Simulation summary

At the PBEsol level, the (001) surface of NiMgTe$_4$ in P2$_1$/c (10.0 Å thick layer) shows an average nearest-neighbor distance ⟨d$_{NN}$⟩ of 2.595 angstrom, an extent of the slab's atomic coordinates along the surface normal of 8.554 angstrom and a minimum distance between any two atoms of 2.528 angstrom.